First-principles data

DFT-r2SCAN gives VMnFe₂ in F-43m an electron occupation of the 3d subshell per vanadium atom of 3.9, an occupied V 3d band center relative to the Fermi level of -2.20 eV, an electron occupation of the 3d subshell per manganese atom of 5.9, an occupied Mn 3d band center relative to the Fermi level of -2.06 eV, an electron occupation of the 3d subshell per iron atom of 6.8 and an occupied Fe 3d band center relative to the Fermi level of -2.40 eV.
r2SCAN+rVV10 predicts that AgS₂Cl in C2/m has an electron occupation of the 4d subshell per silver atom of 9.8, a band center ε_4d − E_VBM of occupied Ag states of -3.12 eV, an electron occupation of the 3p subshell per sulfur atom of 4.1, an electron occupation of the 3p subshell per chlorine atom of 5.6 and a band center ε_3p − E_VBM of occupied Cl states of -2.83 eV.
DFT-r2SCAN predicts that Zr₂Ni₂In in Cmmm has an electron occupation of the 4d subshell per zirconium atom of 3.1, an occupied Zr 4d band center relative to the Fermi level of -2.29 eV, an electron occupation of the 3d subshell per nickel atom of 8.8, an occupied Ni 3d band center relative to the Fermi level of -2.35 eV, an electron occupation of the 5s subshell per indium atom of 1.2 and an occupied In 5s band center relative to the Fermi level of -6.02 eV.
DFT-r2SCAN predicts that HfWCr in Imma has an electron occupation of the 5d subshell per hafnium atom of 3.0, an occupied Hf 5d band center relative to the Fermi level of -1.85 eV, an electron occupation of the 5d subshell per tungsten atom of 5.0, an occupied W 5d band center relative to the Fermi level of -2.37 eV, an electron occupation of the 3d subshell per chromium atom of 5.1 and an occupied Cr 3d band center relative to the Fermi level of -1.79 eV.